When KRbSr2Cl6 in Cmmm is calculated with r2SCAN meta-GGA, the formation energy is -2.56 eV per atom.
When a 2D sheet of ordered InTe0.5S0.5 is calculated with LAK (remark: doubtful: it includes the strain energy of another functional's geometry), the formation energy is -0.62 eV per atom.